At the transition-state theory on ωB97M-V//r2SCAN+rVV10 level, the reaction O-[C3H9Si]* + Ru(EtCp)2 → O-Ru(EtCp)* + [C3H9Si]EtCp (Ru(EtCp)2 = bis(ethylcyclopentadienyl)ruthenium) at a full inhibitor layer of (dimethylamino)trimethylsilane (bound by SiMe3(NMe2) + H* → SiC3H9* + C2H7N; 2.5 per nm²), less one molecule per cell, on a-HfO₂ with a surface OH coverage of 6.7 per nm² (1.19 nm² supercell, gas pressure 10 Pa) (remark: not checked against measurements; a higher saddle may lie on the way; an unconfirmed saddle; one patch of a glass that a learned potential made; with estimated vibrations) shows a decadic logarithm of the rate coefficient in s⁻¹ for reaction out of the adsorbed state at 250 °C of -33.8. At the transition-state theory on optB88-vdW//r2SCAN+rVV10 level, the reaction Ta(NtBu)(NMe2)3 → Ta(NMe2)3* + NtBu* (Ta(NtBu)(NMe2)3 = (tert-butylimido)tris(dimethylamido)tantalum) on bare W(110) (1.13 nm² cell, gas at 10 Pa) (remark: r2SCAN+rVV10 missed its lab check on sticking probabilities; crowded by its periodic images; with estimated vibrations) shows a decadic logarithm of the rate coefficient in s⁻¹ for reaction out of the adsorbed state at 250 °C of 5.4. At the transition-state theory on ωB97M-V//r2SCAN+rVV10 level, the reaction MeSH → SMe* + H* (by S-H scission, opening one of the surface's Si-O bonds; MeSH = methanethiol) on a-SiO₂ with a surface OH coverage of 4.1 per nm² (1.45 nm² supercell, gas pressure 10 Pa) (remark: r2SCAN+rVV10 missed its lab check on sticking probabilities; a lower path may exist; one patch of a glass that a learned potential made; the slab has a lower form; with estimated vibrations) shows a decadic logarithm of the rate coefficient in s⁻¹ for reaction out of the adsorbed state at 250 °C of -6.0. According to transition-state theory on ωB97M-V//r2SCAN+rVV10, the reaction [C2H3O2]* + AlMe3 → Me* + [C2H3O2]AlMe2* (AlMe3 = trimethylaluminium) at a full inhibitor layer of acetic acid (bound by AcOH + OH* → C2H3O2* + H2O; 5.4 per nm²), less one molecule per cell, on amorphous Al2O3 with 7.2 OH per nm² (1.11 nm² cell, gas at 10 Pa) (remark: not checked against measurements; one patch of a glass that a learned potential made; the reference layer relaxed to a lower form; the slab has a lower form; with estimated vibrations) has a decadic logarithm of the rate coefficient in s⁻¹ for reaction out of the adsorbed state at 250 °C of -5.9. According to transition-state theory on optB88-vdW//r2SCAN+rVV10, the reaction N-H* + Mo(PhEt)2 → N-Mo(PhEt)(PhEt·H)* (Mo(PhEt)2 = bis(ethylbenzene)molybdenum) on amorphous Si3N4 with 4.3 NH2 and 4.3 NH per nm² (1.16 nm² cell, gas at 10 Pa) (remark: r2SCAN+rVV10 missed its lab check on sticking probabilities; a lower path may exist; crowded by its periodic images; its edge-sharing tetrahedra may be unusually reactive; one patch of a glass that a learned potential made; the slab has a lower form; with estimated vibrations) has a decadic logarithm of the rate coefficient in s⁻¹ for reaction out of the adsorbed state at 250 °C of -6.7. According to transition-state theory on rev-vdW-DF2//r2SCAN+rVV10, the reaction Mo(PhEt)2 → Mo(PhEt)* + PhEt* (Mo(PhEt)2 = bis(ethylbenzene)molybdenum) at a full inhibitor layer of aniline (bound by aniline → C6H6N* + ½ H2; 4.5 per nm²), less one molecule per cell, on clean TiN(100) surface (1.78 nm² supercell, gas pressure 10 Pa) (remark: not checked against measurements; from a constrained structure, not a true saddle; with estimated vibrations) has a decadic logarithm of the rate coefficient in s⁻¹ for reaction out of the adsorbed state at 250 °C of -38.0. According to transition-state theory on HSE06-D3(BJ)//r2SCAN+rVV10, the reaction BuSH → SBu* + H* (by S-H scission; BuSH = butanethiol) on a-Ta₂O₅ with a surface OH coverage of 4.7 per nm² (1.27 nm² supercell, gas pressure 10 Pa) (remark: r2SCAN+rVV10 missed its lab check on sticking probabilities; one patch of a glass that a learned potential made; the slab has a lower form; with estimated vibrations) has a decadic logarithm of the rate coefficient in s⁻¹ for reaction out of the adsorbed state at 250 °C of 5.6. At the transition-state theory on rev-vdW-DF2//r2SCAN+rVV10 level, the reaction [C6H6N]* + Hf(OtBu)4 → OtBu* + [C6H6N]Hf(OtBu)3 (Hf(OtBu)4 = tetrakis(tert-butoxo)hafnium) at a full inhibitor layer of aniline (bound by aniline → C6H6N* + ½ H2; 5.4 per nm²), less one molecule per cell, on clean copper (111) surface (1.48 nm² supercell, gas pressure 10 Pa) (remark: not checked against measurements; a higher saddle may lie on the way; a surface atom is drawn up, over an unknown barrier; an inhibitor lifts off the surface, over an unknown barrier; an unconfirmed saddle; with estimated vibrations) shows a decadic logarithm of the rate coefficient in s⁻¹ for reaction out of the adsorbed state at 250 °C of -12.7. According to transition-state theory on rev-vdW-DF2//r2SCAN+rVV10, the reaction [C5H14NSi]* + Mo(MeCp)(CO)2(NO) → MeCp* + [C5H14NSi]Mo(CO)2(NO)* (Mo(MeCp)(CO)2(NO) = dicarbonyl(methylcyclopentadienyl)(nitrosyl)molybdenum) at a full inhibitor layer of (dimethylamino)trimethylsilane (bound by SiMe3(NMe2) → SiC5H14N* + ½ H2; 2.0 per nm²) on clean molybdenum (110) surface (1.54 nm² supercell, gas pressure 10 Pa) (remark: not checked against measurements; from a constrained structure, not a true saddle; with estimated vibrations) has a decadic logarithm of the rate coefficient in s⁻¹ for reaction out of the adsorbed state at 250 °C of -11.7. At the transition-state theory on optB88-vdW//r2SCAN+rVV10 level, the reaction Ru(tmm)(CO)3 → Ru(tmm)(CO)2* + CO* (Ru(tmm)(CO)3 = tricarbonyl(trimethylenemethane)ruthenium) at a full inhibitor layer of acetic acid (bound by AcOH → C2H3O2* + ½ H2; 6.8 per nm²), less one molecule per cell, on clean cobalt (0001) surface (1.47 nm² supercell, gas pressure 10 Pa) (remark: not checked against measurements; from a constrained structure, not a true saddle; the inhibitors move aside, over an unknown barrier; the top may be a constrained point on the way into the layer; with estimated vibrations) shows a decadic logarithm of the rate coefficient in s⁻¹ for reaction out of the adsorbed state at 250 °C of -10.5. According to transition-state theory on HSE06-D3(BJ)//r2SCAN+rVV10, the reaction N-H* + SiH3Me → N-SiH2Me* + H2 (SiH3Me = methylsilane) on amorphous Si₂N₂O surface terminated with 1.7 NH₂, 3.4 OH and 3.4 NH groups per nm² (1.18 nm² supercell, gas pressure 10 Pa) (remark: r2SCAN+rVV10 missed its lab check on sticking probabilities; its edge-sharing tetrahedra may be unusually reactive; one patch of a glass that a learned potential made; the slab has a lower form; with estimated vibrations) has a decadic logarithm of the rate coefficient in s⁻¹ for reaction out of the adsorbed state at 250 °C of -3.2. At the transition-state theory on optB88-vdW//r2SCAN+rVV10 level, the reaction [C2H5O]* + Ru(EtCp)2 → EtCp* + [C2H5O]Ru(EtCp) (Ru(EtCp)2 = bis(ethylcyclopentadienyl)ruthenium) at a full inhibitor layer of ethanol (bound by EtOH → C2H5O* + ½ H2; 5.7 per nm²), less one molecule per cell, on clean ruthenium (0001) surface (1.57 nm² supercell, gas pressure 10 Pa) (remark: not checked against measurements; from a constrained structure, not a true saddle; with estimated vibrations) shows a decadic logarithm of the rate coefficient in s⁻¹ for reaction out of the adsorbed state at 250 °C of -13.8. According to transition-state theory on HSE06-D3(BJ)//r2SCAN+rVV10, the reaction Ru(tmm)(CO)3 → C7H5O3Ru* + H* (by C-H scission; Ru(tmm)(CO)3 = tricarbonyl(trimethylenemethane)ruthenium) at a full inhibitor layer of acetic acid (bound by AcOH + OH* → C2H3O2* + H2O; 5.7 per nm²) on wurtzite-structure (B4) CoO(0001) with 5.7 bridging OH per nm², standing in for the native oxide of cobalt (1.40 nm² supercell, gas pressure 10 Pa) (remark: not checked against measurements; from a constrained structure, not a true saddle; with estimated vibrations) has a decadic logarithm of the rate coefficient in s⁻¹ for reaction out of the adsorbed state at 250 °C of -20.7. At the transition-state theory on rev-vdW-DF2//r2SCAN+rVV10 level, the reaction Si-H* + Ge2H6 → Si-GeH2(GeH3)* + H2 on Si₀.₅Ge₀.₅(100)-2×1 surface with one hydrogen atom bonded to each end of every dimer (1.22 nm² supercell, gas pressure 10 Pa) (remark: this method missed its lab check on sticking probabilities; one random arrangement of the alloy; with estimated vibrations) shows a decadic logarithm of the rate coefficient in s⁻¹ for reaction out of the adsorbed state at 250 °C of -5.7.